At the PBEsol level, Va_{Al}× (site 3 of 5) in InAl5As6 (space group P3m1) (48-atom supercell) shows a mean outward displacement of first-shell atoms from the defect site of -0.138 angstrom and a largest host-atom relaxation distance of 0.293 angstrom. According to vdW-DF, the Pb5Se3Te2(1 0 0) surface (space group C2/m) (film thickness 6.4 Å) has an ionisation energy of 4.6 eV. At the PBE level, the Cu(1 1 0) surface (film thickness 8.8 Å) (remark: doubtful: it includes the strain energy of another functional's geometry) shows a surface energy σ of 1.6 J m⁻². Measurements on Cu (Fm-3m) find a mean surface energy of 1.78 J/m². At the HSEsol level, O_{C} (site 2 of 2) in C (space group R-3m) (1 of 64 replaced) shows a calculated E_gap (HOMO-LUMO) of 0.180 eV. According to r2SCAN, the tetragonal CsO2(0 0 1) surface (film thickness 7.1 Å) has a work function φ of 4.2 eV. According to r2SCAN, WGeSi (space group I4mm) has a near-Fermi-level density of states (DOS, window half-width ≈ 0.4 eV) of 0.163 states/eV per atom. At the PBE level, Nb_{Ta}× in TaNb4N5 (space group P-6m2) (40 atoms per supercell, pure elements as reference) (remark: doubtful: it includes the strain energy of another functional's geometry) shows an energy of formation of -0.1 eV. At the MACE-MPA-0 (machine-learned potential) level, KIn4 (space group I4/mmm) shows a formation enthalpy of -0.1 eV per atom. At the GFN1-xTB (tight binding) level, Sn3Ge2Si (space group P3m1) shows a shear modulus (VRH average) of 23.46 GPa, a Young's modulus (Voigt–Reuss–Hill average) of 63.08 GPa, an elastic constant C11 of 101.5 GPa, an elastic constant C12 of 54.78 GPa, an elastic constant C13 of 46.68 GPa and an elastic constant C33 of 108.8 GPa. At the PBE level, the Si2GeN4(0 1 0) surface (space group P21/m) (film thickness 7.5 Å) shows a surface energy σ of 2.4 J m⁻². At the SevenNet-l3i5 (machine-learned potential) level, Au4Al7Ga (space group P-43m) shows a shear modulus (VRH average) of 18.01 GPa, a Young's modulus (Voigt–Reuss–Hill average) of 50.85 GPa, a maximum zone-centre phonon frequency ω_max of the modelled cell of 254.2 cm^-1, an alloy formation enthalpy from the Fm-3m parent compounds AuGa2 and AuAl2 of 0.880 meV atom⁻¹, a Poisson's ratio (Hill) of 0.412 and a polycrystalline longitudinal sound velocity of 3.940 km s⁻¹. According to PBE, a neutral Ge vacancy in W2MoGe2Si4 (space group Imm2) (27-atom cell) has a near-Fermi-level density of states (DOS, window half-width ≈ 0.4 eV) of 0.359 states/eV per atom. According to r2SCAN+D3(BJ), SnO (space group Pmn21) has a calculated lowest direct bandgap of 2.183 eV. Experimentally, SnO (P4/nmm) has a smallest direct gap of 2.5 eV. At the PBEsol level, the SnSiO4(0 1 0) surface (space group Pc) (film thickness 10.7 Å) shows a surface energy σ of 0.7 J m⁻². At the vdW-DF-cx level, the MoCr2Si6(0 0 1) surface (space group C222) (film thickness 12.9 Å) (remark: doubtful) shows a calculated energy band gap of 0.0 eV. According to r2SCAN, Al2B3N2P3 (space group Cm) has a near-Fermi-level density of states (DOS, window half-width ≈ 0.4 eV) of 0.108 states/eV per atom. At the PBE level, Mo_{Ta} in Ta2O5 (space group Pmmn) (dopant: Mo, 12.5%) (remark: doubtful) shows a M_tot per cell of 1.001 μ_B and a highest spin magnetic moment among all atomic sites of 0.783 μ_B. At the PBE level, the C40 VSi2(0001) surface (space group P6422) (film thickness 8.5 Å) shows a magnetization M of 0.2 μ_B/atom. At the PBE+D3(BJ) level, the MgAl(10-10) surface (space group R-3m) (film thickness 6.2 Å) shows a work function φ of 3.9 eV. According to revTPSS, Va_{Fe}× in BaFe2Al9 (space group P6/mmm) (24-atom supercell) has a near-Fermi-level density of states (DOS, window half-width ≈ 0.4 eV) of 0.434 states/eV per atom. At the r2SCAN level, the MgAg3(1 0 0) surface (space group I4/mmm) (film thickness 8.1 Å) shows a calculated energy band gap of 0.0 eV. At the PBEsol level, Va_{Li}× in LiBSTe (space group Pmm2) (32-atom supercell) shows a near-Fermi-level density of states (DOS, window half-width ≈ 0.4 eV) of 0.168 states/eV per atom. According to PBE, Ta2Nb2CN2 (space group F222) has a near-Fermi-level density of states (DOS, window half-width ≈ 0.4 eV) of 0.437 states/eV per atom. At the rev-vdW-DF2 level, Si_{Al} in CuAlSe2 (space group Amm2) (1 of 9 replaced) shows a near-Fermi-level density of states (DOS, window half-width ≈ 0.4 eV) of 0.216 states/eV per atom. According to MACE-MPA-0 (machine-learned potential), Al3InN4 (space group P3m1) has a cell volume per atom of 12 Å³ per atom. At the HSE06 level, a two-dimensional (2D) nanosheet of Bi4Se3Te3 (space group P2/m) (1-layer) shows an ionisation energy of 6.0 eV. At the PBEsol level, Va_{Ge}× in FeSi-type CoGe (32-atom supercell) (remark: doubtful: the moment doesn't fit the electron count, so bands are partly filled on this k-mesh) shows a M_tot per cell of 4.417 μ_B and a highest spin magnetic moment among all atomic sites of 0.488 μ_B. At the PBE level, the orthorhombic Cu2GeSe3(0 1 0) surface (space group Imm2) (film thickness 11.9 Å) shows a work function φ of 4.8 eV. At the r2SCAN level, Se_{S}× (site 3 of 3) in Zr2S3Se (space group P3m1) (24-atom supercell) shows a near-Fermi-level density of states (DOS, window half-width ≈ 0.4 eV) of 0.136 states/eV per atom. At the Stillinger-Weber (force field) level, Cd3HgSeTe3 (space group R3m) (remark: without LO-TO splitting) shows a highest optical phonon frequency at Γ of 235 cm^-1. At the PBEsol level, the LaAuAl3(1 0 0) surface (space group I4mm) (film thickness 4.4 Å) shows a surface energy σ of 1.4 J m⁻². According to PBEsol, the Ga3P2As(11-20) surface (space group P3m1) (film thickness 5.9 Å) has an ionisation energy of 5.3 eV.